Simulation summary

[RPBE//rev-vdW-DF2] the reaction CH3CHCH* → CH2CHCH* + H* on N/Ti-terminated TiN(100) (remark: not checked against measurements): ΔE_rxn (species adsorbed separately) = 1.10 eV
[ωB97X-D3(BJ)] transition state of the gas-phase oxidative addition RhCp(CO) + CH4 → RhH(CH3)Cp(CO), singlet path, step 2 of 2: d(C–H) for the bond broken by the reaction = 1.49 angstrom, Mayer bond order for the carbon–hydrogen bond that undergoes cleavage in the reaction = 0.37, Rh-C internuclear distance for the bond formed in going from reactants to products = 2.17 angstrom, Mayer bond order (MBO) of the Rh–C bond created during the reaction = 0.66, Rh-H internuclear distance for the bond formed in going from reactants to products = 1.57 angstrom, Mayer bond order (MBO) of the Rh–H bond created during the reaction = 0.61
[rev-vdW-DF2] H–O bond cleavage in adsorbed OH, leaving H* and O*, on NiSi₂(111) with Si termination: breaking O-H bond distance at the TS = 1.48 angstrom, TS imaginary mode frequency with a frozen slab (absolute value) = 1235 cm-1, Bader charge on the adsorbate in the transition state (net) = -1.36 e, ZPE correction to the forward barrier = -0.17 eV
[HSE06 on r2SCAN+rVV10 geometries] rock-salt Al₀.₇₅Sc₀.₂₅N doped with 8.33 at.% Gd (cation basis), stress-free, one quasi-random Al32Sc12Gd4N48 cell (remark: this method missed its lab check; 4f levels left out): calculated VBM–CBM gap (counting any defect levels) = 2.18 eV
[DFT (r2SCAN)] amorphous InGaZnO4, Zn atom (bonded to 4 O; 3.72 Å from the defect) at interstitial H (charge +1; as a hydroxyl; nearest metals Zn at 2.3 Å, Ga at 2.4 Å, Zn at 2.8 Å, In at 3.0 Å and Ga at 3.1 Å) (remark: such values missed their lab check; a learned potential made the glass; the structure isn't a minimum in HSE06; includes a lasting rearrangement of the glass): nuclear quadrupole coupling constant C_Q of ⁶⁷Zn = 22.3 MHz, EFG asymmetry parameter η = 0.30
[transition-state theory on HSE06-D3(BJ)//r2SCAN+rVV10] a-SiO₂ slab with 4.1 surface OH per nm², reaction C3H9OSi* + H* → C3H10OSi at a full inhibitor layer of hexamethyldisilazane (bound by SiMe3(NHSiMe3) + H* → SiC3H9* + SiC3H11N; 2.8 per nm²), 1.45 nm² cell (remark: r2SCAN+rVV10 missed its lab check on layers' densities and losses; a lower path may exist; an unconfirmed saddle; one patch of a glass that a learned potential made; the slab has a lower form; with estimated vibrations): Arrhenius Ea of the forward reaction at 250 °C = 1.63 eV, base-10 logarithm of the forward rate constant in s⁻¹ at 250 °C = -2.2, decadic logarithm of the reverse reaction rate constant, k in s⁻¹, at 250 °C = 11.2
[PBEsol on HSE06 geometries] sapphire (Al₂O₃), Fe replacing Al (Fe_Al), charge +1, spin 1, about C1 symmetry, nucleus: O with 1 Fe at 1.87 Å and 3 Al at 1.88 to 2.03 Å, 1.87 Å from the atom with the most spin, the lower in isotropic coupling's size of 2 such: isotropic hyperfine parameter a for ¹⁷O = -0.93 MHz, uniaxial hyperfine constant b of the oxygen-17 nucleus (A∥ = a + 2b) = 4.05 MHz, quadrupolar coupling constant χ of oxygen-17 = -4.35 MHz, net spin within the atom's Voronoi cell = 0.046 electrons
[rev-vdW-DF2] Ru(CH3C(CH)CHC(CH2)CH3) adsorbed on Ru(10-15) (remark: this method missed its lab check): reaction energy of formation from solid ruthenium, gaseous CH₄ and gaseous H₂ = 4.02 eV